We ran PET-OMat-S (machine-learned potential) on an AlIn<sub>2</sub>NiIr<sub>2</sub>Ti<sub>3</sub>(010) slab (Amm2) (film thickness 6.3 Å) and found that its surface energy σ is 1.6 J/m^2.
We ran r²SCAN+SOC on a Sr<sub>2</sub>P(11-20) slab (R-3m) (film thickness 8.8 Å) and found that its surface energy σ is 0.6 J/m^2.
When a SrGeF<sub>6</sub>(11-20) slab (R-3m) (film thickness 10.7 Å) is calculated with PBEsol, the surface energy σ is 0.2 J/m^2.
We ran r2SCAN on a rock-salt YSe(001) slab (film thickness 5.7 Å) and found that its surface energy σ is 0.4 J/m^2.
We ran PET-OMat-S (machine-learned potential) on a NbTiSb(100) slab (P4/nmm) (film thickness 8.8 Å) and found that its surface energy σ is 1.6 J/m^2.
When the (100) surface plane of praseodymium cuprate (Pr2CuO4) (I4/mmm) (film 9.8 angstroms in thickness) is calculated with PBEsol, the surface energy σ is 1.1 J/m^2.
We ran vdW-DF3-opt1 on the (010) surface of Cd4S3Te (Cm) (8.5 Å film) (remark: doubtful: it includes the strain energy of another functional's geometry) and found that its surface energy σ is 0.4 J/m^2.
When an Al<sub>3</sub>PdY<sub>3</sub>Si<sub>2</sub>(10-10) slab (P-62m) (film thickness 17.8 Å) is calculated with HSE06 (remark: doubtful: it includes the strain energy of another functional's geometry), the surface energy σ is 1.2 J/m^2.
We ran PBEsol on a Cu<sub>2</sub>BaP<sub>2</sub>(100) slab (P4/nmm) (film thickness 8.5 Å) and found that its surface energy σ is 0.8 J/m^2.
When the (11-20) surface of NiSnBi (R-3m) (6.4 Å film) is calculated with SevenNet-l3i5 (machine-learned potential), the surface energy σ is 0.5 J/m^2.
When a Hg<sub>3</sub>STe<sub>2</sub>(010) slab (Imm2) (film thickness 6.7 Å) is calculated with LDA (remark: doubtful: it includes the strain energy of another functional's geometry), the surface energy σ is 0.3 J/m^2.
We ran PBEsol on the (100) surface of Ba3Sr2Ca (Cmmm) (6.6 Å film) and found that its surface energy σ is 0.4 J/m^2.
When an Al<sub>12</sub>Si(001) slab (Im-3) (film thickness 3.8 Å) is calculated with PET-OMat-S (machine-learned potential), the surface energy σ is 0.9 J/m^2.
We ran PBEsol on an AgSr<sub>2</sub>Ge<sub>2</sub>(001) slab (C2/m) (film thickness 9.8 Å) and found that its surface energy σ is 0.9 J/m^2.
We ran AM05 on a ZnMgSSe(10-10) slab (P6<sub>3</sub>mc) (film thickness 3.5 Å) (remark: doubtful: it includes the strain energy of another functional's geometry) and found that its surface energy σ is 0.4 J/m^2.
When an Al<sub>2</sub>PtSrSi(100) slab (I4mm) (film thickness 10.5 Å) is calculated with PET-OMAD-S (machine-learned potential), the surface energy σ is 1.1 J/m^2.
We ran r²SCAN+SOC on an In<sub>3</sub>Rh<sub>2</sub>Sc<sub>3</sub>(10-10) slab (P-62m) (film thickness 12.8 Å) and found that its surface energy σ is 1.6 J/m^2.
When the (001) surface of PdAu2Al6 (Immm) (6.3 Å film) is calculated with PET-MAD-S 1.6 (machine-learned potential), the surface energy σ is 1.2 J/m^2.
We ran LDA on a Zr<sub>4</sub>N<sub>3</sub>(100) slab (I4/mmm) (film thickness 11.4 Å) (remark: doubtful: it includes the strain energy of another functional's geometry) and found that its surface energy σ is 1.9 J/m^2.
When an AuPtNb(001) slab (Cmcm) (film thickness 9.2 Å) is calculated with PBEsol, the surface energy σ is 2.1 J/m^2.
When an AlNi<sub>3</sub>(001) slab (Pmmn) (film thickness 8.6 Å) is calculated with PBEsol, the surface energy σ is 2.2 J/m^2.
When an YB<sub>6</sub>(110) slab (Pm-3m) (film thickness 11.5 Å) is calculated with HISS (remark: doubtful: it includes the strain energy of another functional's geometry), the surface energy σ is 3.1 J/m^2.
When the (010) surface of Ga5PAs3Sb (Imm2) (6.1 Å film) is calculated with r2SCAN, the surface energy σ is 0.7 J/m^2.
When a ZnCu<sub>2</sub>O<sub>3</sub>(100) slab (Pmmn) (film thickness 7.8 Å) is calculated with vdW-DF3-opt2 (remark: doubtful: it includes the strain energy of another functional's geometry), the surface energy σ is 0.9 J/m^2.